Calculated properties

1. RbHgSbSe3 (P2_1/c, no. 14): r2SCAN+rVV10 slope of E_g versus pressure -23.2 meV/GPa, theoretical band-gap deformation potential dE_g/d ln V 0.44 eV, theoretical dE_g^dir/d ln V -0.29 eV, K 18.8 GPa
2. TlLaSe2 (R-3m, no. 166): r2SCAN+rVV10 slope of E_g versus pressure -115 meV/GPa, theoretical band-gap deformation potential dE_g/d ln V 4.71 eV, K 41.0 GPa
3. Rb2NaVF6 (R-3m): r2SCAN+U slope of E_g versus pressure -11.6 meV/GPa, theoretical band-gap deformation potential dE_g/d ln V 0.56 eV, theoretical dE_g^dir/d ln V 0.35 eV, log-log slope of magnetic moment versus volume 0.02, K 47.9 GPa
4. Cr2O(PO4) (C2/c, no. 15): r2SCAN+U slope of E_g versus pressure -8.1 meV/GPa, theoretical band-gap deformation potential dE_g/d ln V 1.28 eV, theoretical dE_g^dir/d ln V 1.12 eV, log-log slope of magnetic moment versus volume 0.19, K 158 GPa
5. RbBa2ReN4 (P2_1, no. 4): r²SCAN slope of E_g versus pressure 21.0 meV/GPa, theoretical band-gap deformation potential dE_g/d ln V -1.06 eV, K 50.3 GPa